- perovskite polymorph of KNbO3, (110) film at +2% biaxial strain, space group Cm, pseudocubic axes a ≤ b, single domain at 0 K and fixed strain: LDA (remark: the same calculation in r2SCAN+rVV10 missed its lab check; functionals give different space groups; seems to include a switch that may be irreversible; the cell is polar, so this may be a frozen ferroelectric's response; one mode may be slightly unstable; r2SCAN+rVV10 missed a lab check of how strain shifts anatase's soft mode) out-of-plane ΔP at 1 MV/cm (softer polarity) 27.62 μC/cm², capacitive energy density at 1 MV/cm (E ⊥ film plane, softer bias direction) 5.78 J/cm³